r²SCAN predicts that Hf4AgAu in P4/mmm has an interband ε2 averaged over 800–2500 nm of 32. r²SCAN gives RuTa3S6 in P6322 an interband ε2 averaged over 800–2500 nm of 13. r²SCAN gives HfIr₄Zn₂Ga in P4/mmm, No. 123 an interband ε2 averaged over 800–2500 nm of 18. r²SCAN gives NbRhZn in P6̄2m, No. 189 an interband ε2 averaged over 800–2500 nm of 38. r²SCAN gives PaCu₄Al₂ in I4/mmm, No. 139 an interband ε2 averaged over 800–2500 nm of 38. r²SCAN gives NbRhPdPt in I4̄m2, No. 119 an interband ε2 averaged over 800–2500 nm of 35. r²SCAN gives TiPt12Sn3 in P4/mmm an interband ε2 averaged over 800–2500 nm of 28. r²SCAN gives Pd5CuAg4 in P4/mmm an interband ε2 averaged over 800–2500 nm of 16. r²SCAN gives TbPd₂Ge in Pnma, No. 62 an interband ε2 averaged over 800–2500 nm of 31. r²SCAN gives Dy₂Ti₃Si₄ in P4₁2₁2, No. 92 an interband ε2 averaged over 800–2500 nm of 31. r²SCAN predicts that MnFe2AuN in P4/mmm has an interband ε2 averaged over 800–2500 nm of 24. r²SCAN predicts that ScPt₆Al in P4/mmm, No. 123 has an interband ε2 averaged over 800–2500 nm of 29. r²SCAN predicts that TaNi2Au in I-4m2 has an interband ε2 averaged over 800–2500 nm of 21. r²SCAN predicts that Y₃Rh₄Sn in R3̄m, No. 166 has an interband ε2 averaged over 800–2500 nm of 38. r²SCAN gives HfNbAl6 in P4/mmm an interband ε2 averaged over 800–2500 nm of 21. r²SCAN predicts that Zr₂Pd₉In in P4/mmm, No. 123 has an interband ε2 averaged over 800–2500 nm of 20. r²SCAN predicts that IrPtZn₄Ge₂ in P6̄m2, No. 187 has an interband ε2 averaged over 800–2500 nm of 23. r²SCAN gives Au₄ZnIn in P2₁/m, No. 11 an interband ε2 averaged over 800–2500 nm of 41. r²SCAN predicts that HfRhPd2 in P4/mmm has an interband ε2 averaged over 800–2500 nm of 17. r²SCAN predicts that ordered Ta₀.₅Nb₂.₅Ru₂ in C2/m, No. 12 has an interband ε2 averaged over 800–2500 nm of 49. r²SCAN gives Sc₂IrAl₈ in P4/mmm, No. 123 an interband ε2 averaged over 800–2500 nm of 29. r²SCAN gives Y₂PtSi₃ in P6/mmm, No. 191 an interband ε2 averaged over 800–2500 nm of 15. r2SCAN+rVV10 predicts that Sr2Ag3InSb4 in P-4m2 has an interband ε2 averaged over 800–2500 nm of 8.5. r²SCAN predicts that Ti2Mo6Al in C2/m has an interband ε2 averaged over 800–2500 nm of 70. r²SCAN predicts that SrMg₃Sn₂ in C2/m, No. 12 has an interband ε2 averaged over 800–2500 nm of 19. r²SCAN predicts that Cu₄Au₃ in Immm, No. 71 has an interband ε2 averaged over 800–2500 nm of 22. r²SCAN predicts that Ce₂NiB₁₀ in Pbam, No. 55 has an interband ε2 averaged over 800–2500 nm of 27. r2SCAN+rVV10 predicts that Y3AsTe2 in C2/m has an interband ε2 averaged over 800–2500 nm of 11. r²SCAN gives LaRuGa2 in P21/m an interband ε2 averaged over 800–2500 nm of 33. r²SCAN gives Ta5VFe4 in P4/mmm an interband ε2 averaged over 800–2500 nm of 44. r²SCAN predicts that NiRu5Al6 in Immm has an interband ε2 averaged over 800–2500 nm of 17. r²SCAN predicts that Mg₂Rh₂P in P4/mbm, No. 127 has an interband ε2 averaged over 800–2500 nm of 20.